aqueous conversion of [Hg(NH3)(H2O)5]²⁺ (distorted octahedral, singlet) to [Hg(NH3)(H2O)3]²⁺ (seesaw, singlet), equation balanced using liquid H2O
functional: PBE0-D3(BJ)/SMD//B3LYP-D4 with no outer waters
remark: not checked against measurements
ΔG⦵ at 25 °C: -7.6 kJ mol⁻¹

Ti5Si3 in the amorphous state, melt-and-quench structure, atoms held fixed
functional: LDA + Kubo-Greenwood on PBEsol geometries
remark: the same calculation in r2SCAN missed its lab check on glasses; a learned potential made the glass
residual resistivity ρ0: 196 μΩ·cm